Computed values

Task: estimate the DFT-r2SCAN result for Sc2Mn3Fe [Cmcm].
Answer: DOS at EF 0.53 per eV per atom

Q: What does DFT-r2SCAN give for Ti5V5Si6 [Amm2]?
A: The partial DOS of Ti 3d states at EF per eV and Ti atom is 0.78, the partial DOS of V 3d states at EF per eV and V atom is 0.91 and the partial DOS of Si 3p states at EF per eV and Si atom is 0.053.

Task: estimate the DFT-r2SCAN result for La4Sn2C [I4/mmm].
Answer: tin electric field gradient (Vzz) -7.90 ×10²¹ V/m², ηQ(Sn) 0.00, carbon electric field gradient (Vzz) 1.25 ×10²¹ V/m² and ηQ(C) 0.00

Task: estimate the r2SCAN+rVV10 result for AsTe3 [R-3m] (remark: metallic, and in good metals electrons carry most of the heat).
Answer: B/G ratio 5.16, longitudinal speed of sound 3.42 km/s, vt 1.34 km/s, Debye sound velocity vD 1.52 km/s, Debye temperature (ΘD) 149 K and lower limit of lattice thermal conductivity 0.37 W/mK

Task: estimate the DFT-r2SCAN result for BaRhGa4 [Pmma].
Answer: 5p-projected electron count per Ba site in the occupied bands 5.9, band center ε_5p − EF of occupied Ba states -13.63 eV, 4d-projected electron count per Rh site in the occupied bands 8.4, band center ε_4d − EF of occupied Rh states -2.94 eV, 4s-projected electron count per Ga site in the occupied bands 1.2 and band center ε_4s − EF of occupied Ga states -6.07 eV

Task: estimate the r2SCAN+rVV10 result for Mn3Cr2Te8 [P-3m1].
Answer: bulk modulus 40 GPa

Task: estimate the DFT-r2SCAN result for SrAs2O6 [C2/c].
Answer: energy above hull (E_hull) 40 meV atom⁻¹, cohesive energy of the solid 4.62 eV atom⁻¹ and crystallographic density Dx 4.73 g cm⁻³

Task: estimate the r2SCAN+U+rVV10 result for Na2PbMnCl6 [R3].
Answer: E_form -1.71 eV atom⁻¹